Simulation summary

1. monoclinic HfO2, substitutional W impurity at the Hf site, net spin 2 μB at charge -2 and 1 μB at charge -3, in a metastable form at charge -3: hybrid DFT (HSE06) (remark: one charge is never the lowest (negative U); the same atoms are lower as another defect; one charge would lose its carrier to a band; such barriers missed their lab check, and real ones can be far lower) classical capture barrier from the configuration-coordinate curves (electron capture at charge -2) 0.26 eV
2. wurtzite GaN, Pt interstitial defect, net spin 1 μB at charge +1 and 0 μB at charge 0: DD-r²SCAN (remark: such barriers missed their lab check, and real ones can be far lower) classical capture barrier from the configuration-coordinate curves (electron capture at charge +1) 0.55 eV, Marcus capture barrier (electron capture at charge +1) 0.91 eV, Marcus capture barrier (hole capture at charge 0) 0.17 eV
3. diamond cubic Si in Fd-3m, substitutional Nb, net spin 1 μB at charge 0 and 2 μB at charge -1: DFT (r2SCAN) (remark: such barriers missed their lab check, and real ones can be far lower) classical capture barrier from the configuration-coordinate curves (electron capture at charge 0) 1.07 eV, Marcus capture barrier (electron capture at charge 0) 1.10 eV, Marcus capture barrier (hole capture at charge -1) 1.07 eV
4. 4H-SiC in P6_3mc, substitutional Cl impurity at the C site, on the hexagonal site of C, net spin 0 μB at charge +1 and 1 μB at charge 0: HISS (remark: the spin is unsure; from an extrapolated curve; such barriers missed their lab check, and real ones can be far lower) classical capture barrier from the configuration-coordinate curves (electron capture at charge +1) 0.01 eV
5. β-Si3N4 in P63/m, Fe on Si's site, net spin 5 μB at charge -1 and 4 μB at charge -2: hybrid DFT (HSE06) (remark: such barriers missed their lab check, and real ones can be far lower) classical capture barrier from the configuration-coordinate curves (electron capture at charge -1) 1.03 eV, Marcus capture barrier (electron capture at charge -1) 0.90 eV
6. alpha-quartz SiO2, substitutional Te impurity at the O site, net spin 2 μB at charge +2 and 1 μB at charge +1, in a metastable form at charge +1: HISS (remark: such barriers missed their lab check, and real ones can be far lower) classical capture barrier from the configuration-coordinate curves (hole capture at charge +1) 1.01 eV, Marcus capture barrier (hole capture at charge +1) 0.90 eV